compound; space group; system; method; result
rhombohedral Ta₂Nb₃Ti₂; #166; -; rVV10; "density of states within about 0.2 eV of the Fermi energy 1.794 states/eV per atom; G_Hill 32.34 GPa; E_VRH 90.81 GPa; c11 203.3 GPa; c12 134.2 GPa; c13 135.5 GPa"
La2InO2; I4/mmm; -0.8% biaxial strain in the (001) plane; DFT-LDA; density of states within about 0.2 eV of the Fermi energy 0.852 states/eV per atom